At the a mean-field microkinetic model on rev-vdW-DF2 (worse than guessing on published processes) level, thermal ALD of Ir on Ir(111) from Ir(EtCp)(cod), then O2, then CH3OH (doses: 10 Pa for 2 s then 100 Pa for 10 s then 100 Pa for 10 s, with 5 s purges, cod: 1,5-cyclooctadiene) (remark: this model missed its lab check; the model has no sink for the precursor's carbon, so any that stays limits growth; etching; that may be false, as this functional puts deposition too far uphill; the outcome rests on a by-product's vapour pressure, which is very unsure; etching may be this functional's error) shows a net Ir growth per cycle (400 °C) of -6.9 atoms/nm².

At the a mean-field microkinetic model on optB88-vdW//rev-vdW-DF2 (worse than guessing on published processes) level, IrSi deposition on the Si-terminated (011) face of IrSi (indexed with b < a < c) by thermal ALD with successive exposures to Ir(CH2CHCH2)3 and Si2H6 (doses: 10 Pa for 2 s then 100 Pa for 10 s, with 5 s purges) (remark: this model missed its lab check; growth from the precursor alone may be false; the model has no sink for the precursor's carbon, so any that stays limits growth; unlimited, CVD-like growth from an endless supply of gas, off the film's composition, with solid C favoured) shows a net Ir growth per cycle (300 °C) of 7.8 atoms/nm², a net Si growth per cycle (300 °C) of 13 atoms/nm², a net Ir growth per cycle (400 °C) of 120 atoms/nm² and a net Si growth per cycle (400 °C) of 200 atoms/nm².